Sr5CaZn4 (P4/mmm), (110) surface, 8.2 Å film; DFT (PBEsol); density of states within about 0.2 eV of the Fermi level: 0.971 states/eV per atom
Hf4GaGeC2 (P-6m2), (11-20) surface, 4.9 Å thick; HISS; density of states within about 0.2 eV of the Fermi level: 0.487 states/eV per atom
ordered InTe0.4Se0.2S0.4 (R-3m), (11-20) surface, 6.2 Å thick; r2SCAN+SOC; density of states within about 0.2 eV of the Fermi level: 0.175 states/eV per atom
Ti5V3C2N2 (Cm), (010) surface, 6.8 Å film; SOGGA; density of states within about 0.2 eV of the Fermi level: 0.809 states/eV per atom; spin polarisation near the Fermi level: 6.14 %
Ca6Pd2Ge (P-62m), (10-10) surface, 20.1 Å thick; optB88-vdW; density of states within about 0.2 eV of the Fermi level: 0.780 states/eV per atom
Sr2Pd2Ag (P4/mbm); DFT (PBEsol) (remark: doubtful); density of states within about 0.2 eV of the Fermi level: 0.491 states/eV per atom
CaLaRh4In2 (P-6m2), (11-20) surface, 11.3 Å thick; r2SCAN+SOC; density of states within about 0.2 eV of the Fermi level: 0.682 states/eV per atom
V3W (Fm-3m), (110) surface, 4.3 Å thick; DFT (r2SCAN); density of states within about 0.2 eV of the Fermi level: 1.488 states/eV per atom
VRuRhZn (F-43m), (110) surface, 4.2 Å thick; HISS+SOC (remark: doubtful); density of states within about 0.2 eV of the Fermi level: 0.444 states/eV per atom
Ti2IrRh (Cmcm), (001) surface, 6.4 Å thick; BEEF-vdW; density of states within about 0.2 eV of the Fermi level: 1.030 states/eV per atom
Sc2Fe2CSn2 (C2/m), (010) surface, 6.7 Å thick; DFT (r2SCAN); density of states within about 0.2 eV of the Fermi level: 0.541 states/eV per atom; spin polarisation near the Fermi level: -20.69 %; largest spin moment on one atom: 2.542 μB
Ba2AuCu, thin film exposing the (11-20) face, thickness: approx. 9 Å; DFT (PBEsol); density of states within about 0.2 eV of the Fermi level: 0.706 states/eV per atom